Calculated properties

PBE predicts that a neutral Ti vacancy in VTiSi2 (space group Pmmm) (32-atom cell, from the pure elements) has a ΔEf of 2.09 eV. r2SCAN predicts that a neutral O vacancy in stishovite (SiO2) (space group P42/mnm) (24-atom cell, Si-rich) (remark: doubtful: it includes the strain energy of another functional's geometry) has a ΔEf of 2.63 eV. PBE gives a neutral In vacancy (next to 3 P and 1 Sb) in In2PSb (space group P3m1) (36-atom cell, from the pure elements) a ΔEf of 2.53 eV. PET-MAD-S 1.6 (machine-learned potential) gives a neutral N self-interstitial (N_i) in WMo7N8 (space group Pmm2) (32-atom cell, chemical potentials of the pure elements) a ΔEf of 2.10 eV. PET-MAD-S 1.6 (machine-learned potential) predicts that a neutral Te vacancy in MoSeTe (space group P63mc) (24-atom cell, from the pure elements) (remark: doubtful: it includes the strain energy of another functional's geometry) has a ΔEf of 2.20 eV. PBE gives a neutral Mo vacancy defect (VMo) in NbMoS2Se2 (space group P-6m2) (24-atom cell, chemical potentials of the pure elements) (remark: doubtful: it includes the strain energy of another functional's geometry) a ΔEf of 4.97 eV. r2SCAN gives neutral O in an interstitial position (O_i) in Zr2Ga (space group I4/mcm) (supercell of 24 atoms, under zirconium-rich conditions) a ΔEf of -5.33 eV. MACE-MPA-0 (machine-learned potential) gives a neutral N vacancy defect (VN) (next to 1 Si) in Zr3Si3N8 (space group R3) (28-atom cell, chemical potentials of the pure elements) a ΔEf of 2.08 eV. revPBE predicts that a neutral Ge self-interstitial (Ge_i) in Hf2Ge (space group I4/mcm) (supercell of 24 atoms, under hafnium-rich conditions) (remark: doubtful: it includes the strain energy of another functional's geometry) has a ΔEf of 6.99 eV. r2SCAN predicts that a neutral As-on-In antisite (AsIn) (next to 2 As and 2 P) in In4PAs3 (space group Amm2) (32-atom cell, chemical potentials of the pure elements) (remark: doubtful: it includes the strain energy of another functional's geometry) has a ΔEf of 2.20 eV. r2SCAN predicts that a neutral Al vacancy (next to 6 Al, 3 Co and 3 Cu) in CoNiCu2Al6 (space group P3m1) (30-atom cell, from the pure elements) has a ΔEf of 2.95 eV. SevenNet-l3i5 (machine-learned potential) predicts that a neutral Cd vacancy defect (VCd) in pseudocubic cadmium indium selenide (28-atom cell, chemical potentials of the pure elements) has a ΔEf of 2.51 eV. r2SCAN predicts that a neutral Te-on-Bi antisite (TeBi) in a sheet of GeBi2Te4 (+1% equibiaxial in-plane strain on a 28-atom cell, with the pure elements as reservoirs) (remark: doubtful: it includes the strain energy of another functional's geometry) has a ΔEf of 1.60 eV. SCAN gives a neutral Co-on-Ru antisite (CoRu) in Ru2CoNiAl4 (space group R-3m) (32-atom cell, chemical potentials of the pure elements) (remark: doubtful: it includes the strain energy of another functional's geometry) a ΔEf of 0.88 eV. PET-OMat-S (machine-learned potential) predicts that a neutral In vacancy defect (VIn) in CdInGaO4 (space group Imma) (28-atom cell, chemical potentials of the pure elements) has a ΔEf of 8.03 eV. PBE+D3(BJ) predicts that a neutral O vacancy defect (VO) in romarchite (tin monoxide) (supercell of 32 atoms, under tin-rich conditions) has a ΔEf of 1.15 eV. LDA predicts that a neutral Te self-interstitial (Te_i) in MoSTe (space group P-3m1) (36-atom cell, chemical potentials of the pure elements) (remark: doubtful: it includes the strain energy of another functional's geometry) has a ΔEf of 1.43 eV. PET-OMat-S (machine-learned potential) predicts that neutral H in an interstitial position (H_i) in germanium nitride (Ge3N4) (space group P31c) (supercell of 28 atoms, under nitrogen-rich conditions) has a ΔEf of 0.00 eV. r²SCAN+rVV10 gives a neutral Cd interstitial in ScCd3 (space group P63/mmc) (24-atom cell, Cd-rich) (remark: doubtful: it includes the strain energy of another functional's geometry) a ΔEf of 2.14 eV. revTPSS gives a neutral W vacancy in MoW2N3 (space group R32) (24-atom cell, from the pure elements) (remark: doubtful: it includes the strain energy of another functional's geometry) a ΔEf of -1.66 eV. PBE predicts that a neutral Ga-on-Y antisite (GaY) in YIn2GaO6 (space group R3) (40-atom cell, chemical potentials of the pure elements) has a ΔEf of 4.86 eV. SevenNet-0 (machine-learned potential) gives neutral N in an interstitial position (N_i) in In2GaTe3 (space group P-3m1) (24-atom cell, chemical potentials of the pure elements) a ΔEf of 1.56 eV. rev-vdW-DF2 predicts that a neutral Pd vacancy defect (VPd) in palladium ditelluride (PdTe2) (space group Pa-3) (supercell of 24 atoms, under tellurium-rich conditions) (remark: doubtful) has a ΔEf of 0.18 eV. PET-OMAD-S (machine-learned potential) predicts that a neutral Bi vacancy (site 1 of 4) in Bi4P2Te5Se (space group P3m1) (36-atom cell, from the pure elements) has a ΔEf of 1.40 eV. SevenNet-0 (machine-learned potential) predicts that a neutral Se vacancy defect (VSe) (next to 3 Sb) in GeSb2Se2Te2 (space group R3m) (28-atom cell, chemical potentials of the pure elements) (remark: doubtful: it includes the strain energy of another functional's geometry) has a ΔEf of 0.94 eV. r2SCAN predicts that a neutral Mg-on-Al antisite (site 2 of 2) in MgAl3B8 (space group Pmmm) (48-atom cell, from the pure elements) has a ΔEf of -0.70 eV. WC predicts that a neutral Cs vacancy defect (VCs) in elpasolite cesium silver antimony chloride (30-atom cell, chemical potentials of the pure elements) (remark: doubtful: it includes the strain energy of another functional's geometry) has a ΔEf of 4.81 eV. PBE+D3(BJ) gives a neutral Se vacancy defect (VSe) (site 3 of 3) in nevskite (bismuth monoselenide) (supercell of 36 atoms, under bismuth-rich conditions) a ΔEf of 1.17 eV. LDA predicts that neutral Cu in an interstitial position (Cu_i) in chalcopyrite zinc germanium phosphide (space group I-42d) (32-atom cell, chemical potentials of the pure elements) has a ΔEf of 1.89 eV. PBEsol gives a neutral Ga vacancy in In2GaAs3 (space group I-4m2) (30-atom cell, from the pure elements) a ΔEf of 3.21 eV. AM05 predicts that neutral N in an interstitial position (N_i) in body-centered tetragonal indium (27-atom cell, chemical potentials of the pure elements) (remark: doubtful: it includes the strain energy of another functional's geometry) has a ΔEf of 0.93 eV. PET-MAD-S 1.6 (machine-learned potential) gives a neutral As self-interstitial (As_i) in As2Sb2SeTe5 (space group Cm) (30-atom cell, chemical potentials of the pure elements) a ΔEf of 1.14 eV.